Computed values

VW₂HfC₄ (space group P4/mmm), constrained to the HfTa₂VC₄ lattice / DFT (r2SCAN) / density of states within about 0.2 eV of the Fermi level 0.469 states/eV per atom